## MoSi$_2$ (space group I4/mmm, tetragonal), Cd substitutional on Si ($\mathrm{Cd_{Si}}$)
r²SCAN results
remark: not checked against measurements; may not be converged with the cell's size
solution energy of Cd relative to bulk Cd and bulk Si: 2.71 eV

## Si-Si bond cleavage in SiH$_2$(SiH$_3$)-SiH$_3$ (a cluster model of silicon) by OH⁻ in aqueous solution, no additional explicit H2O molecules, 1 mol/L etchant, associative route
r²SCAN-D4/SMD//B3LYP-D4 results
remark: this method missed its lab check; with so few waters the barrier may be far off
Gibbs free energy barrier at 25 °C (largest rise from the reactants or any preceding minimum): 25.9 kJ mol⁻¹
per-bond log10 TST rate (rate in s⁻¹) for 1 M etchant at T = 25 °C: 8.3

## amorphous indium gallium zinc oxide with an atomic ratio of In:Ga:Zn = 2:3:1, Zn atom (bonded to 4 O; 3.79 Å from the defect) at an O vacancy (charge 0; the missing O was bonded to 2 In and 2 Ga; nearest metals Ga at 1.7 Å, In at 1.9 Å, Ga at 2.6 Å, In at 2.7 Å and Ga at 3.6 Å)
r²SCAN results
remark: such values missed their lab check; a learned potential made the glass
⁶⁷Zn quadrupole coupling constant (C_Q): 21.0 MHz
EFG tensor asymmetry: 0.71

## α-quartz SiO$_2$(0001) terminated by geminal silanols at 9.7 per nm², reaction O-H* + InMe3 → O-InMe2* + CH4 (first ligand exchange), surface supercell of 1.44 nm²
transition-state theory on HSE06-D3(BJ)//r²SCAN+rVV10 results
remark: r2SCAN+rVV10 missed its lab check on barriers
log10 of the reaction rate per free site in s⁻¹ from the gas at 1 Torr and 100 °C: 2.4
log10 of the reaction rate per free site in s⁻¹ from the gas at 1 Torr and 200 °C: 1.9
log10 of the reaction rate per free site in s⁻¹ from the gas at 1 Torr and 300 °C: 1.6
log10 of the reaction rate per free site in s⁻¹ from the gas at 1 Torr and 400 °C: 1.4
log₁₀ of the first-order rate constant for reaction from the adsorbed state, in s⁻¹, at 100 °C: 5.6
log₁₀ of the first-order rate constant for reaction from the adsorbed state, in s⁻¹, at 200 °C: 7.1

## a shorted capacitor of wurtzite Al0.86Sc0.14N (0001) between Al(111) electrodes, 8 cation planes thick, ordered alloy with zigzag chains of the rarer cation, fcc Al strained to fit the film, abrupt single-domain model, planes counted from the interface that the polarization points away from
r²SCAN+rVV10 results
remark: not checked against measurements; an electrode reconstructed
average cation charge from Bader analysis in cation layer 1: 2.32 e
average cation charge from Bader analysis in cation layer 2: 2.32 e
average cation charge from Bader analysis in cation layer 3: 2.32 e
average cation charge from Bader analysis in cation layer 4: 2.32 e
average cation charge from Bader analysis in cation layer 5: 2.32 e
average cation charge from Bader analysis in cation layer 6: 2.32 e

## amorphous indium gallium zinc oxide with an atomic ratio of In:Ga:Zn = 4:2:3, O atom (neighbours In at 2.08 Å (which has 5 O), Zn at 2.17 Å (4 O), In at 2.17 Å (5 O), In at 2.23 Å (6 O); 2.51 Å from the defect) at an O vacancy (charge 0; the missing O was bonded to 1 In, 1 Ga and 2 Zn; nearest metals Ga at 1.5 Å, Zn at 1.7 Å, Zn at 2.1 Å, In at 2.4 Å and Zn at 3.4 Å)
r²SCAN with a full core hole results
remark: such values missed their lab check; a learned potential made the glass
defect-induced shift of the same atom's O K-edge onset: -0.32 eV
centre-of-gravity shift of the O K-edge absorption spectrum with respect to the same atom in the defect-free cell: -0.12 eV

## gaseous TiCl4(OH2), name: aquatetrachlorotitanium
binary-encounter-Bethe (BEB) theory on G0W0 levels//ωB97X-D3(BJ) results
remark: not checked against measurements
ionization rate constant K$_{iz}$ for Maxwellian electrons at T$_e$ = 2 eV: 3.4e-16 m³/s
ionization rate constant K$_{iz}$ for Maxwellian electrons at T$_e$ = 3 eV: 3.4e-15 m³/s
ionization rate constant K$_{iz}$ for Maxwellian electrons at T$_e$ = 5 eV: 2.5e-14 m³/s
ionization rate constant K$_{iz}$ for Maxwellian electrons at T$_e$ = 10 eV: 1.4e-13 m³/s

## reaction Ir(C2H4)2(Cp)* → Ir(cyclo[CCHCHCHCH])(C2H4)2* + H* on Ir(211)
harmonic transition-state theory on r²SCAN+rVV10//rev-vdW-DF2 results
remark: the same calculation in rev-vdW-DF2 missed its lab check on barriers; an adsorbate's ring lies on the surface, and has nearly left its metal; the barrier may be far too high, as the path may not begin at the reactant's lowest pose; it probably has a faster way to split
log10 of the rate constant of the forward reaction in s⁻¹ at 200 °C: 1.0
log10 of the rate constant of the forward reaction in s⁻¹ at 300 °C: 2.9
log10 of the rate constant of the forward reaction in s⁻¹ at 400 °C: 4.2
base-10 logarithm of the per-site reverse rate constant in s⁻¹ at 300 °C and unit coverages: -5.5

## α-Al$_2$O$_3$ (space group R$\bar{3}$c, rhombohedral), Ta substitutional on Al ($\mathrm{Ta_{Al}}$), charge +1, spin 1/2, about C1 symmetry, nucleus: Al with 6 O at 1.84 to 1.98 Å, 3.29 Å from the atom with the most spin
r²SCAN on HSE06 geometries results
quadrupole coupling constant C$_Q$(²⁷Al): 2.29 MHz
local spin population from Voronoi analysis: 0.005 electrons

## 2H-WSe$_2$ (space group P6$_3$/mmc, hexagonal), P substitutional on Se ($\mathrm{P_{Se}}$), 2H polytype, at the measured lattice, charge 0, C3v symmetry, atom: the defect's P, with 3 W as neighbours
r²SCAN results
ω$_E$ (stiffest axis, all other atoms clamped): 345 cm^-1
second-highest vibrational wavenumber from the single-atom partial Hessian (all other atoms frozen): 341 cm^-1
lowest vibrational wavenumber from the single-atom partial Hessian (all other atoms frozen): 336 cm^-1

## reaction chd* → cyclo[CH2CHCHCHCHCH]* + H* on Ru(0001) precovered with 11.8 H per nm², 1.02 nm² cell, chd: 1,3-cyclohexadiene
optB88-vdW//rev-vdW-DF2 results
remark: the same calculation in rev-vdW-DF2 missed its lab check on clean surfaces' barriers; any barrier to entering the layer is left out
saddle-point energy with respect to the gaseous reactant: -1.24 eV

## hexagonal La$_2$O$_3$ (space group P$\bar{3}$m1, trigonal), complex formed by an Al substitutional on La and an O vacancy ($\mathrm{Al_{La}}$–$\mathrm{V_{O}}$), charge -1, spin 1/2, on the O site with 4 La at a mean 2.39 Å, about Cs symmetry, nucleus: La with 7 O at 2.36 to 2.83 Å, 3.79 Å from the atom with the most spin, mean of 2 alike
HSE06 results
remark: hardly checked against measurements for such a metal; the orbital term is left out, and may be large; the isotropic part lacks core polarization
smallest-magnitude principal value of the ¹³⁹La hyperfine tensor: -3.95 MHz
intermediate-magnitude principal value of the HFC tensor A(¹³⁹La): -7.82 MHz
principal ¹³⁹La hyperfine coupling of largest magnitude: -8.62 MHz

## clean (110)-oriented InP surface, reaction Mg (adatom) + In (top layer) → Mg (top layer) + In (adatom) (incorporation of an adatom), surface supercell of 1.47 nm²
RPBE//r²SCAN+rVV10 results
remark: not checked against measurements
incorporation energy (negative if favourable): -0.69 eV

## (11$\bar{2}$0) face of 4H-SiC, initially bare, after adsorbing 7.5 HF per square nanometre, cell area 1.07 nm²
HSE06//r²SCAN+rVV10 results
remark: r2SCAN+rVV10 missed its lab check on level shifts
valence band edge of the top half of the slab, referenced to the vacuum level: -7.31 eV
LUMO level of the upper half of the slab relative to vacuum: -3.25 eV

## gas-phase CrO$_2$Cl$_2$ + SiCl$_3$ abstraction product complex before separation into CrO$_2$Cl and SiCl$_4$, spin multiplicity 2
PW6B95-D3(BJ)//ωB97X-D3(BJ) results
remark: not checked against measurements
enthalpy at 298 K with respect to the infinitely separated reactants: -227.1 kJ mol⁻¹

## SiH$_2$I$_2$* → SiH$_2$I* + I* on δ-Ni$_2$Si(100) (b < a < c), Ni-terminated, 13.4 Si nm⁻² precoverage, A = 1.05 nm²
harmonic transition-state theory on RPBE//rev-vdW-DF2 results
remark: the surface itself rearranges; the saddle is mainly another motion than the bond's breaking
base-10 logarithm of the per-site reverse rate constant in s⁻¹ at 300 °C and unit coverages: -4.0
log10 of the reactive sticking coefficient at 300 °C: -10.5